Computed values

Formula & Case & Functional & Remark & Result \\
\hline
shorted MIM structure with cobalt-terminated CoAl(001) plates and a (001)-oriented P4mm PbTiO$_{3}$ insulator & 16 cation planes thick, ending in TiO2 below and PbO above, CsCl-type CoAl strained to fit the film, abrupt single-domain model, at the top electrode & PBEsol with a finer k-mesh on r2SCAN+rVV10 geometries & the same calculation in r2SCAN+rVV10 missed its lab check; carriers spilled into the film in r2SCAN+rVV10, so barriers and fields reflect a pinned band edge, not the interface; sensitive to spin; includes any change in the interface's bonding & change in the electron barrier on polarization switching (pointing away from the electrode minus toward it) 0.67 eV \\
SiH$_{3}$Cl adsorbate on CoSi$_{2}$(111) (Si termination) precovered with acetylacetonate at 3.4 nm⁻² & 1.49 nm² cell, acac: acetylacetonate & RPBE//rev-vdW-DF2 & the same calculation in rev-vdW-DF2 missed its lab check on clean surfaces; the layer has a lower arrangement that the search missed & adsorption energy (negative if bound) 0.12 eV \\
amorphous In-Ga oxide (In:Ga = 1:1) & O atom (bonded to 2 In and 2 Ga; 2.86 Å from the defect) at an O vacancy (charge 0; the missing O was bonded to 3 In and 1 Ga; nearest metals In at 1.7 Å, In at 2.0 Å, In at 2.4 Å, Ga at 2.4 Å and Ga at 3.4 Å) & r2SCAN meta-GGA & not checked against measurements; a learned potential made the glass; with the core hole its sign may differ & initial-state O 1s binding-energy shift (relative to its element's mean in the defect-free film) -0.09 eV; initial-state O 1s binding-energy shift (relative to the same atom without the defect) 0.31 eV \\
amorphous In-Ga-O with In:Ga = 1:2 & Ga atom (bonded to 4 O at 1.81 to 1.91 Å), defect-free, melt-quenched sample 7 & r2SCAN with semicore states & such values missed their lab check; a learned potential made the glass & quadrupole coupling C_Q of ⁷¹Ga 28.2 MHz \\